DFT results

ordered Sn₀.₆Ge₀.₄ (No. 127) (+1% uniaxial strain along [110], other dimensions held) was studied in PBE, where its average DOS within approximately ±0.2 eV of the Fermi level equals 0.497 states/eV per atom.
Heusler ScCu2In (Fm-3m) was studied in PBEsol, where its average DOS within approximately ±0.2 eV of the Fermi level equals 0.386 states/eV per atom and its Fermi-surface average of vF equals 6.109 10⁵ m/s.